Simulation summary

Calculations on Cr at the Si position in β-silicon nitride (space group P63/m, #176) (charge 0, spin 1, about Cs symmetry, nucleus: Si with 4 N at 1.73 to 1.74 Å, 3.12 Å from the atom with the most spin, mean of 2 alike) with hybrid DFT (HSE06) yield an integrated spin magnetization in the atom's Voronoi volume of 0.007 electrons, a local s-channel spin population (PAW-sphere projection) of 0.002 electrons, a PAW-sphere p spin population of the atom of 0.004 electrons and a d contribution to the site's PAW-sphere spin magnetisation of 0.001 electrons.
With r2SCAN+rVV10, we obtain for MoCl5 adsorbed on a full inhibitor layer of 3-hexyne (bound by hexyne → C6H9* + ½ H2; 3.4 per nm²), less one molecule per cell, on clean cobalt (0001) surface (1.47 nm² cell) (remark: not checked against measurements) an adsorption energy of the intact molecule, negative when bound of -3.25 eV.
With CCSD(T)//ωB97X-D3(BJ), we obtain for the removal of one bromine atom from an isolated SbHBr molecule to leave SbH (remark: not checked against measurements) a bond cleavage energy at 0 K of 2.53 eV.
Calculations on the initial uptake of MoCl5 after the inhibitor butyl(dimethylamino)dimethylsilane (100 Pa; a layer with a one-molecule gap in each cell wherever it stays) on pristine TiN(100) against an amorphous SiO2 surface carrying 4.1 OH groups per nm² (precursor at 10 Pa) with transition-state theory on rev-vdW-DF2//r2SCAN+rVV10 (no better than guessing on published processes) (remark: this method missed its lab check on sticking probabilities; first steps on ideal surfaces, not a film's selectivity; one patch of a glass that a learned potential made; the slab has a lower form; this approach missed its lab check on selectivity; uptake on SiO2 is rough; uptake on TiN(100) may be too high) yield a log₁₀ of the uptake-rate ratio of TiN(100) to SiO2 at 250 °C of 5.9 and a log₁₀ of the uptake-rate ratio of TiN(100) to SiO2 at 400 °C of 5.7.
With CCSD(T)//ωB97X-D3(BJ), we obtain for the reaction IrOCl(g) + e⁻ → IrO(g) + Cl⁻(g) (remark: not checked against measurements; some of this molecule's thresholds have a large triples correction; spin-contaminated; a ground state's spin is unsure) a thermochemical reaction threshold ΔE(0 K) of 0.80 eV.
With r2SCAN with half a core hole, we obtain for an O atom (neighbours Zn at 1.91 Å (which has 5 O), In at 2.16 Å (6 O), In at 2.21 Å (6 O), In at 2.26 Å (6 O)) in a-InZnO (In:Zn = 1:1) (defect-free, quenched sample 4, 1 eV broadening, energy scale calibrated to ZnO's measured peak) (remark: not checked against measurements; a learned potential made the glass) an absolute height of the 1st of 2 peaks in the oxygen K-edge absorption spectrum of 0.94 Mb and an O K-edge absorption cross section at the 2nd of 2 peaks of 0.85 Mb.
With optB88-vdW//rev-vdW-DF2, we obtain for the decomposition of adsorbed cyclo[CH(SiI3)CHCHCHCH] to adsorbed cyclo[CH(SiI2)CHCHCHCH] and adsorbed I on Si-terminated PtSi(011) (cell axes b < a < c) (remark: the same calculation in rev-vdW-DF2 missed its lab check) an activation energy from the adsorbed reactant of 0.61 eV and a transition-state energy referenced to the vapour-phase reactant of -1.82 eV.
With r2SCAN-D4//PBE0-D3(BJ), we obtain for the gas-phase reaction MoCp(allyl)(CO)2 → Mo(allyl)(CO)2 + Cp (remark: not checked against measurements; a ground state's spin is unsure) a bond-breaking enthalpy at 298 K of 451.2 kJ/mol.
With optB88-vdW//rev-vdW-DF2, we obtain for *AlHCl → *AlH + *Cl on the Al/Rh-terminated RhAl(110) facet (remark: the same calculation in rev-vdW-DF2 missed its lab check; a bond is so stretched that an adsorbate may be little more than its pieces) an activation energy from the adsorbed reactant of 0.75 eV.
Calculations on CO substituting for Se in freestanding monolayer 2H-WSe2 with rev-vdW-DF2 yield a stable charge state at midgap Fermi level of 0.00 e.
With RPBE ΔSCF on r2SCAN+rVV10 geometries, we obtain for a Si atom (bonded to 3 H, and to 2 Ni of the surface; one of 2 alike) of intact adsorbed Si2H6 on bare NiSi(010), in the setting Pnma, whose b is the shortest axis (coverage 0.89 per nm²) (remark: its lab check passed, but had no case like this; the thin slab distorts; the surface is metastable, as it has a lower form; at best metastable, as a reacted form is lower) a Si 2p3/2 BE (vs. E_F, one-point calibration to experiment) of 99.90 eV and a ΔBE(Si 2p3/2) vs. the substrate peak of 0.23 eV.
With r2SCAN-D4//PBE0-D3(BJ), we obtain for the gas-phase reaction SiMe3(NHSiMe3) → SiMe3 + NHSiMe3 (remark: not checked against measurements) a bond-breaking enthalpy at 298 K of 450.0 kJ/mol.
With r2SCAN+rVV10, we obtain for S-substitutional Cl in freestanding ML 1T-ZrS2 (remark: a shallow level, mostly set by the cell's size; depends on the cell's size; such values missed their lab check) a donor level (+/0) above E_v of 1.33 eV, a donor level (+/0) below E_c of 0.20 eV and a (+1/0) transition level referenced to vacuum of -5.47 eV.
With r2SCAN+rVV10, we obtain for the reaction SiMe3(NHSiMe3) → SiMe3* + NHSiMe3* (SiMe3(NHSiMe3) = hexamethyldisilazane) on amorphous HfO2 with 6.7 OH/nm² (1.19 nm² cell) (remark: one patch of a glass that a learned potential made) a d_TS(Si–O) of the bond formed in the reaction of 1.77 angstrom, a d_TS(N–Hf) of the bond formed in the reaction of 2.22 angstrom, a d_TS(Si–N) of the bond cleaved in the reaction of 2.44 angstrom and a lower bound on the magnitude of the imaginary vibrational frequency at the transition state of 108 cm^-1.
With PBEsol + defect scattering theory, we obtain for interstitial Cl in ZrAl (space group Cmcm) (remark: not checked against measurements) an orientationally averaged specific residual resistivity (dilute limit) of 26.8 μΩ cm per at.%.
Calculations on the gas-phase dissociative ionization e⁻ + AuCl(PF3) → Au(PF3) + Cl⁺ + 2 e⁻ with ωB97M-V//ωB97X-D3(BJ) (remark: not checked against measurements) yield a thermochemical reaction threshold ΔE(0 K) of 17.52 eV.
With r2SCAN on r2SCAN+rVV10 geometries, we obtain for an F atom (bonded to Si of the surface; one of 3 alike) of reacted ClF3 (split into Cl (on Si) and 3 × F (on Si)) on dimerized Si(100) (2×1) with a monolayer of Cl, one on each dimer atom (coverage 0.85 per nm²) (remark: other products may be lower) a Bader atomic charge q(F) in the electronic ground state of -0.85 e, a final-state partial charge on F from Bader analysis, including the charge of the core hole of -0.04 e, a Bader electron gain ΔN of the adsorbate in response to core ionization (overestimates the transferred charge) of 0.21 and a range of initial-state F 1s core-level shifts among like atoms (max − min) of 0.11 eV.
With DD-r2SCAN, we obtain for S at the O position in α-alumina (space group R-3c, #167) (net spin 1 μB at charge +1 and 0 μB at charge 0) (remark: one charge is never the lowest (negative U); such values missed their lab check) a Franck–Condon relaxation energy in charge state +1 after a vertical transition from charge state 0 of 1.24 eV, a mean number of phonons emitted (Huang–Rhys factor) on relaxing in charge state +1 from the charge 0 geometry of 17, an effective phonon energy at charge +1, +1/0 configuration coordinate of 62 meV, a Franck–Condon relaxation energy in charge state 0 after a vertical transition from charge state +1 of 1.33 eV, a mean number of phonons emitted (Huang–Rhys factor) on relaxing in charge state 0 from the charge +1 geometry of 18 and an effective phonon energy at charge 0, +1/0 configuration coordinate of 67 meV.
With HSE06 on r2SCAN+rVV10 geometries, we obtain for Mg/Ta co-substituted AlN in the layered hexagonal phase, kept flat, with cation-site fractions of 25% and 12.5%, respectively (clamped to the wurtzite phase's (0001) plane at 0% biaxial strain, one quasi-random Al30Mg12Ta6N48 cell) (remark: not checked against measurements) an energy relative to the wurtzite film of 228.8 meV per formula unit.
With ωB97M-V//ωB97X-D3(BJ), we obtain for the gas-phase dissociation AlMe3(NH3)⁺ → AlMe2(NH3)⁺ + CH3 (remark: not checked against measurements) an energy of dissociation at 0 K of 0.53 eV.
With RPBE, we obtain for C at the Σ3 symmetric tilt boundary with (112) boundary plane and [1-10] tilt axis in fcc Rh (one solute atom per 0.71 nm²) (remark: the same calculation in r2SCAN missed its lab check) a solute binding energy at the most stable site relative to an interstitial site in bulk Rh, negative if bound of -0.34 eV.
With a collision-limit estimate on r2SCAN-D4//PBE0-D3(BJ) with Lindemann falloff, we obtain for the gas-phase reaction CH3CHCHN(CH3)CH3 → CH3N(CH3)CHCHCH2 + H (remark: not checked against measurements) a log10 of the upper limit to the rate constant in s⁻¹ at 300 °C in 100 Pa of N2 of -13.1.
Calculations on the polar dissociation of an isolated RhClBr2 molecule to RhClBr⁺ and Br⁻ by electron impact with PBE0-D3(BJ)//ωB97X-D3(BJ) (remark: not checked against measurements; a ground state's spin is unsure) yield a thermochemical reaction threshold ΔE(0 K) of 8.21 eV.
With ωB97M-V//ωB97X-D3(BJ), we obtain for the gas-phase ion-pair formation e⁻ + Ru(EtCp)2 → Ru(EtCp)⁺ + EtCp⁻ + e⁻ (remark: not checked against measurements) a thermochemical reaction threshold ΔE(0 K) of 9.77 eV.
Calculations on Si on C's site near the interface of SiO2 on 4H-SiC(11-20) (2.0 Å into the 4H-SiC from interface 2, at a site bonded to 4 Si) with hybrid DFT (HSE06) (remark: one site in one model; a metastable level; includes a wider rearrangement of the stack; not converged with the cell's size; its depth differs with its charge; this method missed its lab check) yield a +2/+1 CTL referenced to the 4H-SiC VBM of 1.30 eV, an E_C − ε(+2/+1) of 4H-SiC of 1.83 eV, a (+2/+1) charge transition level above the a-SiO2 VBM of 3.42 eV and a separation between the amorphous SiO2 conduction-band edge and the +2/+1 trap level, E_C − E_t of 4.05 eV.
With RPBE ΔSCF on r2SCAN+rVV10 geometries, we obtain for an O atom (bonded to C, and to 2 Mo of the surface; O-C 1.29 Å, O-surface Mo 2.20 to 2.21 Å) of intact adsorbed Mo(CO)6 on Mo(110) surface with a 1/2 ML (2×1) oxygen overlayer in threefold sites (coverage 0.89 per nm²) (remark: not checked against measurements; at best metastable, as a reacted form is lower) a chemical shift ΔE_b of the O 1s photoelectron line against C-bonded O in Mo hexacarbonyl vapour, on adding the substrate's work function before adsorption of -3.02 eV.
Calculations on Ga at the Si position in fluorite-type nickel disilicide with DFT (PBEsol) (remark: not checked against measurements) yield an Ω_rel of 1.1 Å3, a dE_f/dε for biaxial strain in the (001) plane, tension positive of -6 meV/% and a strain derivative of the defect formation energy under uniaxial tension along [100] of -2 meV/%.
Calculations on [Bi(NH3)3(H2O)3]3+ (solvent: water) (roughly octahedral, singlet) with B3LYP-D4/C-PCM with no outer waters yield a length of the O–H bond to the most positive H atom of 0.972 angstrom, an E_ZPE of 491.6 kJ/mol and a coordination number of the Bi center of 6.
Calculations on Co at the Si position in 4H-silicon carbide (4H polytype, charge -2, spin 3/2, on the hexagonal site of Si, about C3v symmetry, nucleus: Si with 4 C at 1.82 to 1.91 Å, 3.07 Å from the atom with the most spin, mean of 6 alike) with DD-PBE0 on HSE06 geometries (remark: the isotropic part lacks core polarization) yield an isotropic ²⁹Si hyperfine parameter A_iso of -3.06 MHz and an anisotropic HF interaction constant b for ²⁹Si (defined by A∥ = a + 2b) of -0.36 MHz.
With LC-ωPBE-D3(BJ)/SMD//B3LYP-D4, we obtain for aqueous Si-Ge scission with OH⁻ as the etching species (SiH3-GeH3 cluster for SiGe) (3 further explicit waters, etchant at 1 mol/L, associative path) (remark: this method missed its lab check) a Gibbs free energy of the reactant complex relative to the separated reactants at 25 °C of 32.1 kJ/mol, a G(TS1) − G(separated reactants) for Si–O formation at 25 °C of 58.7 kJ/mol, a Gibbs free energy of the first intermediate (adduct) relative to the separated reactants at 25 °C of 35.7 kJ/mol, a Gibbs energy of the 2nd intermediate with respect to the infinitely separated reactants at 25 °C (bond ruptured, new group attached to the centre) of 31.3 kJ/mol, a G_rel of the 3rd TS (H transfer, T = 25 °C, zero at separated reactants) of 30.2 kJ/mol and a Gibbs energy ΔG of the post-reactive complex relative to the reactants at infinite separation (25 °C) of -59.0 kJ/mol.
With ωB97M-V//ωB97X-D3(BJ), we obtain for neutral loss of H2O on electron ionization of gaseous AlCl2(OH2) (products: AlCl2⁺ + H2O + 2 e⁻) (remark: not checked against measurements) a thermochemical reaction threshold ΔE(0 K) of 8.53 eV.
With RPBE ΔSCF on r2SCAN+rVV10 geometries, we obtain for a surface Cu atom (bonded to H and 9 Cu; level with the adsorbate-free surface's top heavy atom; one of 2 alike) beside the adsorbed product of the step SiH4 → SiH3* + H* on adsorbate-free Cu(111) (coverage 1.14 per nm²) (remark: its lab check passed, but had no case like this; the product may have lower forms) a Cu 2p3/2 BE (vs. E_F, one-point calibration to experiment) of 932.73 eV and a ΔBE(Cu 2p3/2) vs. the substrate peak of -0.08 eV.